Calculated properties

crystal  symmetry  case  method  remark  net moment [μB per atom]
CuRu$_{9}$Fe$_{2}$  P4/mmm, No. 123  -0.75% isotropic strain within the (001) plane  LDA  -  0.00
Al$_{2}$PtCo$_{3}$Ir$_{2}$  Pmmm, No. 47  +0.5% isotropic strain within the (001) plane  r2SCAN  -  0.82
CuBaF$_{6}$  R$\bar{3}$m, No. 166  -  WC  -  0.13
C6H8Cl6Cu2N4  P-1  -2.4% biaxial strain in the (001) plane  r2SCAN+D4  not the ground state  0.08